Formula  Symmetry  Theory  Remark  Formation energy [eV per atom]  experiment
trigonal Ta2CuCS2  P3m1, no. 156  RPA@r2SCAN  -  -0.88  -
monoclinic NbTiW4CN5  Pm, no. 6  HSE06 hybrid DFT  -  -0.68  -
monoclinic PrCoC2  Cc, no. 9  DFT (PBEsol)  -  -0.36  -
HgMg2SeTe2  C222  r2SCAN+SOC  doubtful: it includes the strain energy of another functional's geometry  -0.77  -
monoclinic Co2Ti3Ge4  C2/m, no. 12  DFT (PBEsol)  -  -0.54  -
Ba4SbTe2I  I4/mmm  SG4  -  -1.57  -
hexagonal InAs  P-6m2, no. 187  rev-vdW-DF2  -  0.26  InAs (F-43m): formation enthalpy = -58.6 kJ/mol (298 K)
Ag7Pt  C2/m  r2SCAN meta-GGA  -  -0.01  -